| crystal | case | method | remark | result |
|---|---|---|---|---|
| Ga_Hf near the a-HfO<sub>2</sub>/a-In<sub>3</sub>GaZn<sub>2</sub>O<sub>8</sub> interface | 5.8 Å into the amorphous HfO2 from interface 1, at a site bonded to 6 O | HSE | one site in one model; this method missed its lab check | A<sub>iso</sub>(17O) of the atom with the highest spin population, q = 0 -32.4 MHz |
| interstitial O near the interface of amorphous Al2O3 on amorphous In3GaZn2O8 | 2.2 Å into the amorphous Al2O3 from interface 1, bonded to 1 Al + 1 In + 1 O at charge +2, bonded to 2 Al + 1 In at charge -2 | HSE | one site in one model; this method missed its lab check | A<sub>iso</sub>(17O) of the atom with the highest spin population, q = +1 -54.7 MHz |